Q: What does DFT-HSE06 give for Ga3PO7 (R3m)?
A: The computed bandgap is 5.4 eV.

Task: estimate the B1WC result for RbAlSe2O8 (P-3m1) (at 8 GPa).
Answer: computed bandgap 5.1 eV

Q: What does optB88-vdW give for Na₂ScMnO₄ (P2/m)?
A: The computed bandgap is 0.0 eV.

Task: estimate the rSCAN result for NaSrSb (P6₃/mmc) (+0.5% uniaxial strain parallel to [11̄00]).
Answer: computed bandgap 0.2 eV

Q: What does DFT-HSE06 give for Ga7N6Sb (R3m)?
A: The computed bandgap is 0.0 eV.

Task: estimate the DFT-HSE06 result for TiCoNiAl (P4/nmm).
Answer: computed bandgap 0.0 eV

Task: estimate the DFT (LDA) result for Ti₃Sn (Pm3̄m) (+2.25% shear, axes [110] and [001]).
Answer: computed bandgap 0.0 eV

Task: estimate the HSE06+D3(BJ) result for CS14 (R-3m) (at 3 GPa).
Answer: computed bandgap 3.2 eV

Q: What does evGW0@r2SCAN give for C₉H₁₁NO₃ (P1) (at a pressure of 2 GPa)?
A: The computed bandgap is 6.0 eV.

Q: What does HSE12s give for Ti₅Co₂ (C2/c) (-1% uniaxial strain parallel to [010])?
A: The computed bandgap is 0.0 eV.

Q: What does optB88-vdW give for Ca₃MgGe₆ (Pm)?
A: The computed bandgap is 0.0 eV.

Task: estimate the MN15-L result for PtSeTe (P3m1).
Answer: computed bandgap 0.0 eV

Task: estimate the DFT-HSE06 result for Ba₃ZrTi₂O₉ (Amm2) (under biaxial strain of -0.5% in the (001) plane).
Answer: computed bandgap 3.6 eV

Task: estimate the DFT (LDA) result for C₁₂H₁₂N₂Te₂ (P1̄).
Answer: computed bandgap 1.3 eV

Task: estimate the GW (G0W0 from HSE06) result for Ca3YNP2 (Immm) (-1.5% uniaxial strain along [001]).
Answer: computed bandgap 1.7 eV

Task: estimate the DFT-HSE06 result for Fe2Co7Pt3 (Cm) (-1% biaxial strain in the (001) plane).
Answer: computed bandgap 0.0 eV

Task: estimate the HSE06+D3(BJ) result for SnPt₂S₂Se₄ (P3m1) (+0.75% uniaxial strain parallel to [0001]).
Answer: computed bandgap 0.0 eV

Task: estimate the AK13 result for In₃Al₂As₂Sb₃ (Cm) (+2% equibiaxial strain in (001), other strain components zero).
Answer: computed bandgap 0.8 eV

Task: estimate the r2SCAN+rVV10 result for TaNbZn₆ (P4/mmm).
Answer: computed bandgap 0.0 eV

Task: estimate the r2SCANh result for InGa₃Al₄As₈ (C2) (at a pressure of 1.5 GPa).
Answer: computed bandgap 1.8 eV

Task: estimate the DFT-HSE06 result for SrSn2Te3 (Immm).
Answer: computed bandgap 0.9 eV

Task: estimate the B1WC result for C₇H₆FN₃O₄S₂ (P1) (under biaxial strain of +1.2% in the (001) plane).
Answer: computed bandgap 4.7 eV

Q: What does DFT-PBEsol give for Au2WSe (R-3m)?
A: The computed bandgap is 0.0 eV.

Q: What does revTPSS give for Cd₄MgHgBe₂Te₈ (Imm2)?
A: The computed bandgap is 1.1 eV.